Simulation summary

## glassy InGaZnO4, O vacancy holding one H (charge 0; as H on metal; the missing O was bonded to 3 In and 1 Zn; nearest metals Zn at 1.8 Å, In at 2.2 Å, In at 2.4 Å, In at 2.4 Å and Ga at 3.7 Å)
LAK on r2SCAN geometries results
remark: not checked against measurements; a learned potential made the glass; it may ionize in a larger cell; this form is never the stable one in HSE06
square root of the second central moment of the full EPR spectrum due to In, Ga and H hyperfine interactions: 695.4 mT
standard deviation of the full EPR spectrum due to In, Ga and H hyperfine splittings excluding the largest-contributing nucleus: 58.8 mT
spin delocalization (participation ratio, fraction of the ~170-atom cell): 0.038

## amorphous Ga-Zn oxide (Ga:Zn = 5:1), O vacancy (charge +1; the missing O was bonded to 3 Ga; nearest metals Ga at 1.9 Å, Ga at 2.1 Å, Ga at 2.9 Å, Ga at 3.0 Å and Zn at 3.5 Å)
LAK on r2SCAN geometries results
remark: not checked against measurements; a learned potential made the glass; this form is never the stable one in HSE06
square root of the second central moment of the full EPR spectrum due to In, Ga and H hyperfine interactions: 107.8 mT
standard deviation of the full EPR spectrum due to In, Ga and H hyperfine splittings excluding the largest-contributing nucleus: 10.5 mT
spin delocalization (participation ratio, fraction of the ~170-atom cell): 0.030